Computed values

ordered Nb$_{0.75}$Ta$_{0.25}$CoSi in Pmm2
functional: HISS
net magnetic moment: 0.63 μB/atom